Computed values

* OsFe3B4 [Pm]: DFT-PBEsol DOS near E_F (about ±0.4 eV) 0.723 states/eV per atom, spin polarization near the Fermi level -52.35 %, largest on-site spin moment 1.625 Bohr magnetons
* A15 V3Ir: DFT-PBEsol DOS near E_F (about ±0.4 eV) 0.831 states/eV per atom
* Al3As3N8 [Pm], neutral H interstitial, 28 atoms/cell: PBE+D3(BJ) DOS near E_F (about ±0.4 eV) 0.081 states/eV per atom
* Mo3ReS8 [Imm2]: PBE+D3(BJ) DOS near E_F (about ±0.4 eV) 0.240 states/eV per atom
* AlBNAs [P1], neutral Al vacancy, 36 atoms/cell: DFT (r2SCAN) DOS near E_F (about ±0.4 eV) 0.138 states/eV per atom
* Zr2HfSnTe8 [P2/m]: DFT-PBE DOS near E_F (about ±0.4 eV) 0.416 states/eV per atom
* Pt4GeSi3 [Pm]: DFT-PBE DOS near E_F (about ±0.4 eV) 0.246 states/eV per atom
* YTh3 [Pm-3m], La-for-Th substitution, substituted fraction x = 1/24: DFT-PBEsol DOS near E_F (about ±0.4 eV) 1.577 states/eV per atom
* HfZr4C2N3 [Cm]: DFT-PBE DOS near E_F (about ±0.4 eV) 0.252 states/eV per atom
* HfSnSeSTe2, sheet: PW91 DOS near E_F (about ±0.4 eV) 0.260 states/eV per atom
* WGeSi [I4mm], Bi substituting for Si, 1 in 9: DFT-PBEsol DOS near E_F (about ±0.4 eV) 0.227 states/eV per atom
* Ti3HfCN3 [R3m], Bi substituting for Hf, 1 in 4: r2SCAN+SOC DOS near E_F (about ±0.4 eV) 0.348 states/eV per atom
* PtNiSi2 [Pmn2_1], Fe-for-Pt substitution, x_Fe = 25%: DFT (LDA) DOS near E_F (about ±0.4 eV) 0.315 states/eV per atom
* AlIn [R-3m], Ga substituting for In, 1 in 16: PW91 (remark: doubtful: the k-mesh, or the interpolation on it, may be too coarse) DOS near E_F (about ±0.4 eV) 0.341 states/eV per atom
* NbSSe [P-6m2]: DFT (LDA) (remark: doubtful) DOS near E_F (about ±0.4 eV) 0.688 states/eV per atom
* chromium tantalate [Cmmm], W-for-Ta substitution, substituted fraction x = 1/4: DFT-PBE DOS near E_F (about ±0.4 eV) 0.153 states/eV per atom, spin polarization near the Fermi level 43.35 %, net spin magnetization integrated over the cell 12.39 Bohr magnetons, largest on-site spin moment 2.947 Bohr magnetons
* Ga2Al2N3P [P3m1]: rSCAN DOS near E_F (about ±0.4 eV) 0.052 states/eV per atom
* K2InAl [I-4m2]: DFT-PBEsol DOS near E_F (about ±0.4 eV) 0.157 states/eV per atom
* Ni4AgCuSn2 [P4/mmm]: DFT (r2SCAN) DOS near E_F (about ±0.4 eV) 0.557 states/eV per atom
* NbWS2Se2 [P-6m2], neutral Nb on the W site, 24 atoms/cell: r2SCAN+rVV10 (remark: doubtful) DOS near E_F (about ±0.4 eV) 0.476 states/eV per atom
* WMo6C7 [P-6m2], vanadium-for-Mo substitution (site 1 of 3), x_V = 5.56%: DFT-PBEsol DOS near E_F (about ±0.4 eV) 0.244 states/eV per atom
* Sn2Ge3 [Cm]: PBE+D3(BJ) DOS near E_F (about ±0.4 eV) 0.075 states/eV per atom
* NiCu2Al [P2/m], +3.6% biaxial strain in the (010) plane, indexed on the ordered cell: DFT (LDA) DOS near E_F (about ±0.4 eV) 0.431 states/eV per atom
* WSiC2 [P6_3mc], neutral Si on the C site (next to 1 Si and 3 W), 32 atoms/cell: DFT-PBEsol DOS near E_F (about ±0.4 eV) 0.398 states/eV per atom
* TiMoS2Se2 [P3m1]: DFT (LDA) DOS near E_F (about ±0.4 eV) 0.285 states/eV per atom
* Si5CGe4 [R3m], Bi-for-Si substitution (site 2 of 5), substituted fraction x = 1/15: DFT-PBEsol DOS near E_F (about ±0.4 eV) 0.137 states/eV per atom
* NbWS4 [P-6m2]: MS2 DOS near E_F (about ±0.4 eV) 0.352 states/eV per atom
* Ga3PAsSb [P3m1]: DFT-PBEsol DOS near E_F (about ±0.4 eV) 0.052 states/eV per atom
* InGaSb2 [Cm], neutral Ga vacancy, 36 atoms/cell: DFT-PBEsol DOS near E_F (about ±0.4 eV) 0.385 states/eV per atom
* HfZrN2 [I4_1/amd], neutral N vacancy, 32 atoms/cell: DFT-PBE DOS near E_F (about ±0.4 eV) 0.310 states/eV per atom
* PtZn2 [Fm-3m], neutral N interstitial, 24 atoms/cell: AM05 DOS near E_F (about ±0.4 eV) 0.304 states/eV per atom
* TiTaGe2Si2 [C2], In-for-Si substitution (10-fold site), x_In = 12.5%: DFT (r2SCAN) DOS near E_F (about ±0.4 eV) 0.286 states/eV per atom